Formula; Space group; Method; Theoretical direct gap E_g,dir [eV]; Direction-averaged hole mass m_h (harmonic mean) [m0]
trigonal PbBeZn2Te4; P3m1; HSE06; 1.805; 0.357